[transition-state theory on rev-vdW-DF2//r²SCAN+rVV10] bare (110) face of copper, MoCl5 adsorbed on a full inhibitor layer of (dimethylamino)trimethylsilane (bound by SiMe3(NMe2) → SiC5H14N* + ½ H2; 1.9 per nm²), less one molecule per cell,, surface cell area 1.08 nm² (remark: not checked against measurements; the inhibitors move aside, over an unknown barrier; with estimated vibrations): Arrhenius activation energy Ea,des for desorption of the intact molecule, T = 400 °C = 3.95 eV, log10 of the first-order rate constant for molecular desorption in s⁻¹ at 250 °C = -19.7, log10 of the first-order rate constant for molecular desorption in s⁻¹ at 400 °C = -11.3, log10 of the first-order rate constant for molecular desorption in s⁻¹ at 550 °C = -5.9
[transition-state theory on HSE06-D3(BJ)//r²SCAN+rVV10] OH-terminated amorphous HfO2 (6.7 OH nm⁻²), tris(methylcyclopentadienyl)yttrium adsorbed on a full inhibitor layer of aniline (bound by aniline + OH* → C6H6N* + H2O; 4.2 per nm²), surface cell area 1.19 nm² (remark: not checked against measurements; one patch of a glass that a learned potential made; with estimated vibrations): Arrhenius activation energy Ea,des for desorption of the intact molecule, T = 250 °C = 0.80 eV, log10 of the first-order rate constant for molecular desorption in s⁻¹ at 150 °C = 8.7, log10 of the first-order rate constant for molecular desorption in s⁻¹ at 250 °C = 10.5, log10 of the first-order rate constant for molecular desorption in s⁻¹ at 350 °C = 11.7
[transition-state theory on optB88-vdW//r²SCAN+rVV10] disordered RuO2 adlayer on Ru(0001) with surface OH coverage of 3.8 per nm² (model of native RuOx on Ru), HfCl4 adsorbed on a full inhibitor layer of butanethiol (bound by BuSH + OH* → C4H9S* + H2O; 3.8 per nm²), less one molecule per cell,, surface cell area 1.57 nm² (remark: not checked against measurements; its electronic state is in doubt; one patch of a glass that a learned potential made; the reference layer relaxed to a lower form; with estimated vibrations): Arrhenius activation energy Ea,des for desorption of the intact molecule, T = 250 °C = 1.49 eV, log10 of the first-order rate constant for molecular desorption in s⁻¹ at 150 °C = 0.9, log10 of the first-order rate constant for molecular desorption in s⁻¹ at 250 °C = 4.4, log10 of the first-order rate constant for molecular desorption in s⁻¹ at 350 °C = 6.7
[transition-state theory on HSE06-D3(BJ)//r²SCAN+rVV10] OH-terminated amorphous SiO2 (4.1 OH nm⁻²), tetrakis(dimethylamido)hafnium adsorbed on a full inhibitor layer of octylphosphonic acid (bound by OctPO3H2 + OH* → PC8H18O3* + H2O; 4.1 per nm²), less one molecule per cell,, surface cell area 1.45 nm² (remark: not checked against measurements; one patch of a glass that a learned potential made; the reference layer relaxed to a lower form; the slab has a lower form; with estimated vibrations): Arrhenius activation energy Ea,des for desorption of the intact molecule, T = 250 °C = 0.71 eV, log10 of the first-order rate constant for molecular desorption in s⁻¹ at 150 °C = 10.7, log10 of the first-order rate constant for molecular desorption in s⁻¹ at 250 °C = 12.3
[transition-state theory on r²SCAN+rVV10] bare Mo(110), MoO2Cl2 adsorbed on a full inhibitor layer of octylphosphonic acid (bound by OctPO3H2 → PC8H18O3* + ½ H2; 5.9 per nm²), less one molecule per cell,, 1.54 nm² cell (remark: not checked against measurements; it binds more strongly between the inhibitors; the reference layer relaxed to a lower form; with estimated vibrations): Arrhenius activation energy Ea,des for desorption of the intact molecule, T = 400 °C = 0.73 eV, log₁₀ of the Arrhenius prefactor for desorption of the intact molecule, in s⁻¹, at 400 °C = 16.4, log10 of the first-order rate constant for molecular desorption in s⁻¹ at 250 °C = 9.4, log10 of the first-order rate constant for molecular desorption in s⁻¹ at 400 °C = 11.0, log10 of the first-order rate constant for molecular desorption in s⁻¹ at 550 °C = 12.0
[transition-state theory on HSE06-D3(BJ)//r²SCAN+rVV10] amorphous Al2O3 bearing 7.2 fluorine atoms per square nanometer, HfCl4 adsorbed on a full inhibitor layer of aniline (bound by aniline → aniline*; 0.9 per nm²), surface cell area 1.11 nm² (remark: not checked against measurements; one patch of a glass that a learned potential made; the slab has a lower form; with estimated vibrations): Arrhenius activation energy Ea,des for desorption of the intact molecule, T = 250 °C = 1.41 eV, log10 of the first-order rate constant for molecular desorption in s⁻¹ at 150 °C = 1.4, log10 of the first-order rate constant for molecular desorption in s⁻¹ at 250 °C = 4.6, log10 of the first-order rate constant for molecular desorption in s⁻¹ at 350 °C = 6.7
[transition-state theory on ωB97M-V//r²SCAN+rVV10] a-Ta2O5:OH (4.7 per nm²) with Ru(chd)(CO)2* from the Ru(chd)(CO)3 → Ru(chd)(CO)2* + CO step, H2 adsorbed, surface cell area 1.27 nm² (remark: not checked against measurements; one patch of a glass that a learned potential made; the precursor's own reaction is doubtful; the slab has a lower form): Arrhenius activation energy Ea,des for desorption of the intact molecule, T = 250 °C = 0.02 eV, log10 of the first-order rate constant for molecular desorption in s⁻¹ at 150 °C = 12.5, log10 of the first-order rate constant for molecular desorption in s⁻¹ at 250 °C = 12.5, log10 of the first-order rate constant for molecular desorption in s⁻¹ at 350 °C = 12.5, log10 of the first-order rate constant for molecular desorption in s⁻¹ at 450 °C = 12.5
[transition-state theory on optB88-vdW//r²SCAN+rVV10] OH-terminated amorphous TiO2 (4.1 OH nm⁻²), TiCl4 adsorbed on a full inhibitor layer of acetylacetone (enol) (bound by Hacac + OH* → C5H7O2* + H2O; 2.0 per nm²), less one molecule per cell,, surface cell area 1.46 nm² (remark: not checked against measurements; a better pose may have been missed; one patch of a glass that a learned potential made; with estimated vibrations): Arrhenius activation energy Ea,des for desorption of the intact molecule, T = 250 °C = 0.98 eV, log10 of the first-order rate constant for molecular desorption in s⁻¹ at 150 °C = 5.6, log10 of the first-order rate constant for molecular desorption in s⁻¹ at 250 °C = 7.9, log10 of the first-order rate constant for molecular desorption in s⁻¹ at 350 °C = 9.4
[transition-state theory on rev-vdW-DF2//r²SCAN+rVV10] bare (0001) face of ruthenium, tris(acetylacetonato)rhodium adsorbed on a full inhibitor layer of (dimethylamino)trimethylsilane (bound by SiMe3(NMe2) → SiC5H14N* + ½ H2; 1.9 per nm²), less one molecule per cell,, surface cell area 1.57 nm² (remark: not checked against measurements; with estimated vibrations): Arrhenius activation energy Ea,des for desorption of the intact molecule, T = 250 °C = 1.60 eV, log10 of the first-order rate constant for molecular desorption in s⁻¹ at 150 °C = 3.6, log10 of the first-order rate constant for molecular desorption in s⁻¹ at 250 °C = 7.3, log10 of the first-order rate constant for molecular desorption in s⁻¹ at 350 °C = 9.8
[transition-state theory on r²SCAN+rVV10] clean TiN(100) surface, Mo(CO)6 adsorbed on a full inhibitor layer of butanal (bound by butanal → C4H7O* + ½ H2; 5.6 per nm²), surface cell area 1.78 nm² (remark: not checked against measurements; with estimated vibrations): Arrhenius activation energy Ea,des for desorption of the intact molecule, T = 250 °C = 0.44 eV, log₁₀ of the Arrhenius prefactor for desorption of the intact molecule, in s⁻¹, at 250 °C = 16.4, log10 of the first-order rate constant for molecular desorption in s⁻¹ at 150 °C = 11.1, log10 of the first-order rate constant for molecular desorption in s⁻¹ at 250 °C = 12.2, log10 of the first-order rate constant for molecular desorption in s⁻¹ at 350 °C = 12.8
[transition-state theory on optB88-vdW//r²SCAN+rVV10] bare (110) face of tungsten, HfCl4 adsorbed on a full inhibitor layer of (3-aminopropyl)triethoxysilane (bound by APTES → SiC7H18NO2* + C2H5O*; 1.3 per nm²), less one molecule per cell,, surface cell area 1.48 nm² (remark: not checked against measurements; with estimated vibrations): Arrhenius activation energy Ea,des for desorption of the intact molecule, T = 250 °C = 2.92 eV, log10 of the first-order rate constant for molecular desorption in s⁻¹ at 150 °C = -16.5, log10 of the first-order rate constant for molecular desorption in s⁻¹ at 250 °C = -9.9, log10 of the first-order rate constant for molecular desorption in s⁻¹ at 350 °C = -5.3
[transition-state theory on optB88-vdW//r²SCAN+rVV10] (0001) surface of cobalt with all fcc hollow sites occupied by hydrogen atoms, tricarbonyl(trimethylenemethane)ruthenium adsorbed, surface cell area 0.84 nm² (remark: not checked against measurements; another reaction may be faster): Arrhenius activation energy Ea,des for desorption of the intact molecule, T = 250 °C = 0.47 eV, log10 of the first-order rate constant for molecular desorption in s⁻¹ at 150 °C = 11.1, log10 of the first-order rate constant for molecular desorption in s⁻¹ at 250 °C = 12.2, log10 of the first-order rate constant for molecular desorption in s⁻¹ at 350 °C = 12.9
[transition-state theory on optB88-vdW//r²SCAN+rVV10] bare Pt(111), MoO2Cl2 adsorbed on a full inhibitor layer of acetic acid (bound by AcOH → C2H3O2* + ½ H2; 7.2 per nm²), less one molecule per cell,, 1.67 nm² cell (remark: not checked against measurements; with estimated vibrations): Arrhenius activation energy Ea,des for desorption of the intact molecule, T = 400 °C = 0.66 eV, log10 of the first-order rate constant for molecular desorption in s⁻¹ at 250 °C = 10.0, log10 of the first-order rate constant for molecular desorption in s⁻¹ at 400 °C = 11.5, log10 of the first-order rate constant for molecular desorption in s⁻¹ at 550 °C = 12.4
[transition-state theory on optB88-vdW//r²SCAN+rVV10] bare (111) face of iridium, bis(ethylcyclopentadienyl)ruthenium adsorbed on a full inhibitor layer of aniline (bound by aniline → aniline*; 1.3 per nm²), surface cell area 1.59 nm² (remark: not checked against measurements; with estimated vibrations): Arrhenius activation energy Ea,des for desorption of the intact molecule, T = 250 °C = 1.27 eV, log10 of the first-order rate constant for molecular desorption in s⁻¹ at 150 °C = 3.1, log10 of the first-order rate constant for molecular desorption in s⁻¹ at 250 °C = 6.0, log10 of the first-order rate constant for molecular desorption in s⁻¹ at 350 °C = 7.9
[transition-state theory on r²SCAN+rVV10] model of the native oxide film on cobalt, wurtzite CoO(0001) with bridging OH at a surface density of 5.7 nm⁻², MoO2Cl2 adsorbed on a full inhibitor layer of aniline (bound by aniline + OH* → C6H6N* + H2O; 3.6 per nm²), surface cell area 1.40 nm² (remark: not checked against measurements; with estimated vibrations): Arrhenius activation energy Ea,des for desorption of the intact molecule, T = 400 °C = 1.92 eV, log₁₀ of the Arrhenius prefactor for desorption of the intact molecule, in s⁻¹, at 400 °C = 17.9, log10 of the first-order rate constant for molecular desorption in s⁻¹ at 250 °C = -0.6, log10 of the first-order rate constant for molecular desorption in s⁻¹ at 400 °C = 3.5, log10 of the first-order rate constant for molecular desorption in s⁻¹ at 550 °C = 6.1
[transition-state theory on HSE06-D3(BJ)//r²SCAN+rVV10] amorphous WO3 with 4.1 OH per nm² (a model of tungsten's native oxide), carrying the product of O-H* + Ru(EtCp)(dmpd) → O-Ru(EtCp)* + Hdmpd, H2 adsorbed, surface cell area 1.46 nm² (remark: not checked against measurements; one patch of a glass that a learned potential made; the precursor's own reaction is doubtful): Arrhenius activation energy Ea,des for desorption of the intact molecule, T = 250 °C = 0.38 eV, log10 of the first-order rate constant for molecular desorption in s⁻¹ at 150 °C = 10.9, log10 of the first-order rate constant for molecular desorption in s⁻¹ at 250 °C = 11.7, log10 of the first-order rate constant for molecular desorption in s⁻¹ at 350 °C = 12.3, log10 of the first-order rate constant for molecular desorption in s⁻¹ at 450 °C = 12.7